monoclinic WNb12O33, conduction electrons
functional: HSE06 + spin-orbit coupling
Seebeck coefficient at 600 K and a carrier concentration of 1e+18 cm⁻³: -583 uV/K
Seebeck coefficient at 600 K and a carrier concentration of 1e+19 cm⁻³: -386 uV/K
Seebeck coefficient at 600 K and a carrier concentration of 1e+20 cm⁻³: -194 uV/K
Seebeck coefficient at 600 K and a carrier concentration of 1e+21 cm⁻³: -56 uV/K

ilmenite SnCdO3, positive charge carriers (holes)
functional: HSE06 + spin-orbit coupling
Seebeck coefficient at 600 K and a carrier concentration of 1e+18 cm⁻³: 888 uV/K
Seebeck coefficient at 600 K and a carrier concentration of 1e+19 cm⁻³: 690 uV/K
Seebeck coefficient at 600 K and a carrier concentration of 1e+20 cm⁻³: 491 uV/K
Seebeck coefficient at 600 K and a carrier concentration of 1e+21 cm⁻³: 294 uV/K